DFT results

w-aluminum nitride, oxygen–lithium defect pair (O_N–Li_Al), charge -1, atom: Li with 3 N at 1.98 to 2.01 Å and 1 O at 2.18 Å, part of the defect
functional: r²SCAN ΔSCF
remark: such values missed their lab check, which had only other elements
Li 1s BE shift referenced to the lithium-on-aluminum defect with charge -2: 1.10 eV
initial-state contribution to the Li 1s core-level shift relative to substitutional Li on the Al site in charge state -2: 1.01 eV
core-hole screening contribution to the Li 1s binding-energy shift with respect to substitutional Li_Al with charge -2: 0.09 eV

wurtzite gallium(III) nitride, lithium–phosphorus defect pair (Liᵢ–P_N), charge +1, atom: Li with 3 N at 1.98 to 1.99 Å, 6 Ga at 2.34 to 2.45 Å and 1 P at 2.54 Å, part of the defect
functional: PBEsol ΔSCF on r²SCAN geometries
remark: such values missed their lab check, which had only other elements
Li 1s BE shift referenced to the lithium-on-gallium defect with charge -2: 3.63 eV

diamond cubic silicon (Fd3̄m), lithium–gold defect pair (Liᵢ–Au_Si), charge -2, atom: Li with 1 Au at 2.40 Å and 9 Si at 2.48 to 2.76 Å, part of the defect
functional: HSE06 ΔSCF on r²SCAN geometries
remark: such values missed their lab check, which had only other elements; one k-point can split like atoms by about 0.3 eV
Li 1s binding energy minus that of interstitial lithium in charge state +1: -1.89 eV

monoclinic gallium(III) oxide, lithium–indium defect pair (Li_Ga–In_Ga), charge -2, on the Ga site with 6 O at 1.94 to 2.07 Å, atom: Li with 6 O at 1.97 to 2.29 Å, part of the defect
functional: PBEsol ΔSCF on r²SCAN geometries
remark: such values missed their lab check, which had only other elements
Li 1s BE shift referenced to the lithium-on-gallium defect with charge -2: 0.02 eV